Q: What does HSE06-D3(BJ)//r2SCAN+rVV10 give for the reaction [C6H6N]* + HfCpCl3 → Cl* + [C6H6N]Hf(C5H5)Cl2 (HfCpCl3 = trichloro(cyclopentadienyl)hafnium) at a full inhibitor layer of aniline (bound by aniline + OH* → C6H6N* + H2O; 4.2 per nm²), less one molecule per cell, on amorphous HfO2 surface with an OH density of 6.7 nm⁻² (cell footprint 1.19 nm²) (remark: not checked against measurements; from a constrained structure, not a true saddle; one patch of a glass that a learned potential made)?
A: The apparent barrier (transition state vs. separated reactants) is 0.05 eV and the activation energy from the adsorbed state is 0.98 eV.

Q: What does rev-vdW-DF2//r2SCAN+rVV10 give for the reaction [C2H3O2]* + HfCp2Me2 → Me* + [C2H3O2]Hf(C5H5)2Me* (HfCp2Me2 = bis(cyclopentadienyl)dimethylhafnium) at a full inhibitor layer of acetic acid (bound by AcOH → C2H3O2* + ½ H2; 6.7 per nm²) on clean Cu(111) surface (cell footprint 1.48 nm²) (remark: not checked against measurements)?
A: The apparent barrier (transition state vs. separated reactants) is 1.61 eV and the activation energy from the adsorbed state is 2.00 eV.

Task: estimate the optB88-vdW//r2SCAN+rVV10 result for the reaction [C4H9S]* + MoO2Cl2 → Cl* + [C4H9S]MoO2Cl at a full inhibitor layer of butanethiol (bound by BuSH → C4H9S* + ½ H2; 5.7 per nm²) on Ru(0001), with a quarter layer of O in hcp hollows (2×2) (1.76 nm² cell) (remark: not checked against measurements; from a constrained structure, not a true saddle; the top may be a constrained point on the way into the layer).
Answer: apparent barrier (transition state vs. separated reactants) 1.89 eV

Q: What does optB88-vdW//r2SCAN+rVV10 give for the reaction [C6H6N]* + MoF6 → F* + [C6H6N]MoF5* at a full inhibitor layer of aniline (bound by aniline → C6H6N* + ½ H2; 2.7 per nm²) on clean W(110) surface (cell footprint 1.48 nm²) (remark: not checked against measurements; an unconfirmed saddle)?
A: The apparent barrier (transition state vs. separated reactants) is -1.09 eV and the activation energy from the adsorbed state is 1.05 eV.

Task: estimate the rev-vdW-DF2//r2SCAN+rVV10 result for the reaction O-H* + RuO4 → O-RuO3(OH)* at a full inhibitor layer of (dimethylamino)dimethyl(octyl)silane (bound by SiMe2(nOct)(NMe2) + H* → SiC10H23* + C2H7N; 2.8 per nm²), less one molecule per cell, on amorphous SiO2 surface with an OH density of 4.1 nm⁻² (cell footprint 1.45 nm²) (remark: not checked against measurements; an unconfirmed saddle; one patch of a glass that a learned potential made; the reference layer relaxed to a lower form; the slab has a lower form).
Answer: apparent barrier (transition state vs. separated reactants) 0.90 eV, activation energy from the adsorbed state 1.28 eV and ΔE_TS, inhibited minus uninhibited surface, each at its best site 0.19 eV

Task: estimate the r2SCAN+rVV10 result for the reaction [C6H5N]H* + AlHMe2 → [C6H5N]AlHMe* + CH4 (AlHMe2 = hydridodimethylaluminium) at a full inhibitor layer of aniline (bound by aniline → C6H6N* + ½ H2; 4.5 per nm²) on clean (100) surface of TiN (cell footprint 1.78 nm²) (remark: not checked against measurements; the top may be a constrained point on the way into the layer).
Answer: apparent barrier (transition state vs. separated reactants) 0.44 eV